First-principles data

Task: estimate the LAK on r²SCAN geometries result for a Ga atom (bonded to 4 O; 3.74 Å from the defect) at interstitial H (charge -1; as a hydroxyl; nearest metals Zn at 2.6 Å, In at 2.8 Å, In at 2.8 Å, Zn at 2.9 Å and Zn at 3.1 Å) in amorphous InGaZnO4 with a low mass density of 4.75 g cm⁻³ (remark: such values missed their lab check; a learned potential made the glass; it may ionize in a larger cell; metals trap two of the electrons, and in HSE06 such forms are almost never as stable as charge +1).
Answer: NQCC C_Q for Ga-71 -17.8 MHz

Task: estimate the r2SCAN result for a Ga atom (bonded to 4 O at 1.82 to 1.94 Å) in amorphous In-Ga-Zn-O (In:Ga:Zn = 1:4:1) (defect-free, melt-quenched sample 2) (remark: such values missed their lab check; a learned potential made the glass).
Answer: NQCC C_Q for Ga-71 24.0 MHz and quadrupolar asymmetry 0.42

Task: estimate the r2SCAN result for a Ga atom (bonded to 5 O; 2.92 Å from the defect) at interstitial H (charge +1; as a hydroxyl; nearest metals Ga at 2.3 Å, Ga at 2.6 Å, Ga at 2.7 Å, Ga at 2.8 Å and Ga at 2.9 Å) in amorphous-phase Ga2O3 (remark: such values missed their lab check; a learned potential made the glass; includes a lasting rearrangement of the glass).
Answer: NQCC C_Q for Ga-71 19.4 MHz and quadrupolar asymmetry 0.86

Q: What does HSE06 on r²SCAN geometries give for a Ga atom (bonded to 5 O; 2.81 Å from the defect) at interstitial H (charge -1; as a hydroxyl; nearest metals In at 2.6 Å, Ga at 2.6 Å, Ga at 2.8 Å, In at 2.8 Å and In at 3.1 Å) in amorphous In-Ga-Zn-O (In:Ga:Zn = 10:1:1) (remark: such values missed their lab check; a learned potential made the glass; it may ionize in a larger cell; metals trap two of the electrons, and in HSE06 such forms are almost never as stable as charge +1; includes a lasting rearrangement of the glass)?
A: The NQCC C_Q for Ga-71 is 15.3 MHz.

Q: What does LAK on r²SCAN geometries give for a Ga atom (bonded to 5 O; 3.81 Å from the defect) at interstitial H (charge -1; as a hydroxyl; nearest metals Zn at 2.4 Å, Zn at 2.5 Å, In at 2.7 Å, Zn at 2.9 Å and Zn at 3.3 Å) in amorphous In-Ga-Zn-O (In:Ga:Zn = 5:1:6) (remark: such values missed their lab check; a learned potential made the glass; it may ionize in a larger cell; metals trap two of the electrons, and in HSE06 such forms are almost never as stable as charge +1)?
A: The NQCC C_Q for Ga-71 is -21.6 MHz.

Task: estimate the r2SCAN result for a Ga atom (bonded to 4 O; 3.65 Å from the defect) at interstitial H (charge +1; as a hydroxyl; nearest metals Zn at 2.5 Å, Zn at 2.5 Å, In at 2.7 Å, Ga at 2.9 Å and Zn at 3.0 Å) in amorphous In-Ga-Zn-O (In:Ga:Zn = 1:3:6) (remark: such values missed their lab check; a learned potential made the glass; the structure isn't a minimum in HSE06).
Answer: NQCC C_Q for Ga-71 17.0 MHz and quadrupolar asymmetry 0.23

Q: What does HSE06 on r²SCAN geometries give for a Ga atom (bonded to 4 O; 3.58 Å from the defect) at an O vacancy holding one H (charge -1; as H on metal; the missing O was bonded to 3 Ga; nearest metals Ga at 2.1 Å, Ga at 2.2 Å, Ga at 2.3 Å, Ga at 3.1 Å and Ga at 3.7 Å) in amorphous InGaO_x (In/Ga = 1/5) (remark: such values missed their lab check; a learned potential made the glass; metals trap two of the electrons, and in HSE06 such forms are almost never as stable as charge +1; includes a lasting rearrangement of the glass)?
A: The NQCC C_Q for Ga-71 is -22.9 MHz.

Q: What does LAK on r²SCAN geometries give for a Ga atom (bonded to 4 O at 1.81 to 1.91 Å) in amorphous In-Ga-Zn-O (In:Ga:Zn = 2:1:1) (defect-free, melt-quenched sample 2) (remark: such values missed their lab check; a learned potential made the glass)?
A: The NQCC C_Q for Ga-71 is -22.9 MHz.

Q: What does HSE06 on r²SCAN geometries give for a Ga atom (bonded to 4 O; 2.81 Å from the defect) at interstitial H (charge -1; as H on metal; nearest metals In at 1.9 Å, In at 2.0 Å, Ga at 2.8 Å, In at 3.0 Å and In at 3.1 Å) in amorphous In-Ga-Zn-O (In:Ga:Zn = 4:1:1) (remark: such values missed their lab check; a learned potential made the glass; usually not the lowest form at this charge)?
A: The NQCC C_Q for Ga-71 is 23.4 MHz.

Task: estimate the HSE06 on r²SCAN geometries result for a Ga atom (bonded to 4 O; 2.23 Å from the defect) at interstitial H (charge -1; as H on metal; nearest metals In at 1.8 Å, Ga at 2.2 Å, Ga at 2.7 Å, Zn at 3.1 Å and In at 3.1 Å) in amorphous In-Ga-Zn-O (In:Ga:Zn = 1:2:1) (remark: such values missed their lab check; a learned potential made the glass; usually not the lowest form at this charge).
Answer: NQCC C_Q for Ga-71 18.1 MHz

Q: What does r2SCAN give for a Ga atom (neighbours O at 1.83, 1.84 and 1.87 Å; H at 1.64 Å; nearest metal Ga at 3.18 Å; 1.64 Å from the defect) at an O vacancy holding one H (charge +1; as H on metal; the missing O was bonded to 2 In and 2 Ga; nearest metals Ga at 1.8 Å, Ga at 2.1 Å, In at 2.5 Å, In at 2.5 Å and Zn at 3.2 Å) in amorphous In-Ga-Zn-O (In:Ga:Zn = 4:2:3) (remark: such values missed their lab check; a learned potential made the glass)?
A: The NQCC C_Q for Ga-71 is 22.0 MHz and the quadrupolar asymmetry is 0.45.

Task: estimate the r2SCAN result for a Ga atom (bonded to 4 O; 3.21 Å from the defect) at an O vacancy holding two H (charge +2; as one H on metal and a hydroxyl; the missing O was bonded to 2 Ga and 1 Zn; nearest metals Ga at 1.7 Å, Zn at 1.9 Å, Ga at 2.5 Å, Ga at 3.1 Å and In at 3.5 Å) in amorphous In-Ga-Zn oxide (In:Ga:Zn = 1:3:2) (remark: such values missed their lab check; a learned potential made the glass; the sign means little, as η is near 1).
Answer: NQCC C_Q for Ga-71 18.2 MHz and quadrupolar asymmetry 1

Task: estimate the LAK on r²SCAN geometries result for a Ga atom (bonded to 4 O; 3.65 Å from the defect) at interstitial H (charge -1; as H on metal; nearest metals Ga at 1.6 Å, Zn at 1.8 Å, Ga at 2.9 Å, Ga at 3.2 Å and Zn at 3.2 Å) in amorphous GaZnO_x (Ga/Zn = 2/1) (remark: such values missed their lab check; a learned potential made the glass; usually not the lowest form at this charge; includes a lasting rearrangement of the glass; the sign means little, as η is near 1).
Answer: NQCC C_Q for Ga-71 -15.2 MHz